Relaxed structures from a DFT study of the reaction AlCl3* → AlCl2* + Cl* on Al/Co-terminated CoAl(110) precovered with 3.3 PF3 per nm²

They can include metastable forms and reference structures, such as a clean host or a free molecule. Learned potentials proposed many of the starting structures, and made any amorphous part.

A slab (Al32Co32F9P3), relaxed in rev-vdW-DF2 with the first 32 atoms held:
76
Lattice="9.8332 0 0 -3.2777 9.2708 0 0 0 22.5" pbc="T T F"
Al 0 0 6
Co 2.458 0 6
Al 4.917 0 6
Co 7.375 0 6
Co -0.819 2.318 6
Al 1.639 2.318 6
Co 4.097 2.318 6
Al 6.555 2.318 6
Al -1.639 4.635 6
Co 0.819 4.635 6
Al 3.278 4.635 6
Co 5.736 4.635 6
Co -2.458 6.953 6
Al 0 6.953 6
Co 2.458 6.953 6
Al 4.917 6.953 6
Co 0.819 1.159 8.007
Al 3.278 1.159 8.007
Co 5.736 1.159 8.007
Al 8.194 1.159 8.007
Al 0 3.477 8.007
Co 2.458 3.477 8.007
Al 4.917 3.477 8.007
Co 7.375 3.477 8.007
Co -0.819 5.794 8.007
Al 1.639 5.794 8.007
Co 4.097 5.794 8.007
Al 6.555 5.794 8.007
Al -1.639 8.112 8.007
Co 0.819 8.112 8.007
Al 3.278 8.112 8.007
Co 5.736 8.112 8.007
Al 4.92 0.001 10.025
Co 7.371 0.002 9.986
Al 1.636 2.314 10.022
Co 4.081 2.328 10.008
Al 6.556 2.316 10.025
Co 8.993 2.329 10.006
Al -1.639 4.64 10.024
Co 0.835 4.623 10.008
Al 3.281 4.64 10.02
Co 5.756 4.624 10.007
Co -2.455 6.95 9.985
Al -0.002 6.953 10.024
Co 2.441 6.968 10.007
Al 4.919 6.957 10.002
Co -0.802 9.255 10.006
Al 6.553 9.268 10.003
Co 0.805 1.139 11.916
Co 5.738 1.164 11.935
Co -0.816 5.798 11.935
Co 4.115 5.82 11.914
Co 5.736 8.112 11.938
Al 3.265 1.151 12.049
Al -0.003 3.462 12.049
Al 4.913 3.491 12.048
Al 1.654 5.795 12.047
Al 8.207 1.128 12.1
Co 2.461 3.48 12.117
Co 7.377 3.48 12.116
Al 6.545 5.823 12.1
Al -1.673 8.113 12.099
Co 0.821 8.114 12.116
Al 3.307 8.112 12.1
P 2.434 3.44 14.164
P 7.353 3.458 14.163
P 0.803 8.079 14.162
F 2.996 2.174 14.947
F 5.97 3.396 14.945
F 1.055 3.533 14.949
F 1.19 6.748 14.943
F 8.061 2.289 14.972
F 3.2 4.532 15.013
F 7.972 4.658 14.993
F -0.535 8.367 14.969
F 1.735 9.052 14.998
